Q: What does r²SCAN+rVV10 shifted to the HSE06 gap give for C₁₈H₂₈FeN₁₄O₂Se₂ (P1̄)?
A: The refractive index at 589 nm (at 39° from c) is 1.70, the refractive index at 589 nm (at 52° from a) is 1.75 and the refractive index at 589 nm (at 21° from b) is 1.95.

Task: estimate the r²SCAN shifted to the HSE06 gap result for SrSeO₄ (I4₁/amd).
Answer: refractive index at 589 nm (across c) 1.67 and refractive index at 589 nm (along c) 1.73

Q: What does r²SCAN shifted to the HSE06 gap give for Ba2CrHO3 (Immm)?
A: The refractive index at 589 nm (along a) is 2.30, the refractive index at 589 nm (along b) is 2.09 and the refractive index at 589 nm (along c) is 2.10.

Q: What does r²SCAN+rVV10 shifted to the HSE06 gap give for C₁₂H₁₃N₃O₅ (P1̄)?
A: The refractive index at 589 nm (at 40° from b) is 1.52, the refractive index at 589 nm (at 53° from c) is 1.90 and the refractive index at 589 nm (at 37° from c) is 2.09.

Task: estimate the r²SCAN shifted to the HSE06 gap result for Na₂TmReN₄ (Pmn2₁).
Answer: refractive index at 589 nm (along a) 2.44, refractive index at 589 nm (along b) 2.25 and refractive index at 589 nm (along c) 2.35

Q: What does r²SCAN+rVV10 shifted to the HSE06 gap give for C₅H₆N₂OS (P2₁/c)?
A: The refractive index at 589 nm (at 41° from a) is 1.59, the refractive index at 589 nm (along b) is 2.06 and the refractive index at 589 nm (at 41° from c) is 2.11.

Task: estimate the r²SCAN shifted to the HSE06 gap result for AgTeO₄ (P1̄).
Answer: refractive index at 589 nm (at 26° from a) 3.55, refractive index at 589 nm (at 41° from b) 2.98 and refractive index at 589 nm (at 26° from c) 4.94

Task: estimate the r²SCAN+rVV10 shifted to the HSE06 gap result for HoPaS₄ (P2/m).
Answer: refractive index at 589 nm (nearly perpendicular to the bc plane) 2.42, refractive index at 589 nm (along b) 2.73 and refractive index at 589 nm (at 8° from c) 2.77

Task: estimate the r²SCAN+rVV10 shifted to the HSE06 gap result for Rb₂Cu₂GeCl₆ (C2/m).
Answer: refractive index at 589 nm (at 4° from c) 2.02, refractive index at 589 nm (along b) 2.04 and refractive index at 589 nm (nearly perpendicular to the bc plane) 2.13

Q: What does r²SCAN+rVV10 shifted to the HSE06 gap give for K2CaSn2S4 (C2/m)?
A: The refractive index at 589 nm (perpendicular to the bc plane) is 2.31, the refractive index at 589 nm (along c) is 2.80 and the refractive index at 589 nm (along b) is 3.45.

Q: What does r²SCAN+rVV10 shifted to the HSE06 gap give for KNaZnCl4 (P21/m)?
A: The refractive index at 589 nm (along b) is 1.65, the refractive index at 589 nm (at 17° from c) is 1.66 and the refractive index at 589 nm (at 34° from a) is 1.66.

Q: What does r²SCAN shifted to the HSE06 gap give for Cs₂U₂O₇ (C2/m)?
A: The refractive index at 589 nm (along b) is 1.87, the refractive index at 589 nm (perpendicular to the ab plane) is 1.95 and the refractive index at 589 nm (along a) is 1.97.